[DFT (r2SCAN)] Heusler Fe2MnSi(111) slab, top layer Fe, then Si: work function = 3.55 eV
[DFT (r2SCAN)] cubic Mn2CoAl(100) slab (No. 216), top layer MnCo, then MnAl: work function = 3.88 eV